DFT results

[SOGGA] Ni2AuIn4, (10-11)-oriented slab, ~7 Å thick, indexed on the ordered crystal's axes, outermost In replaced by Sn (remark: doubtful): DOS within ~0.2 eV of E_F = 0.574 states/eV per atom
[LDA] Ru3RhAl4 (I4/mmm), (100) surface, 4.2 Å film: DOS within ~0.2 eV of E_F = 1.259 states/eV per atom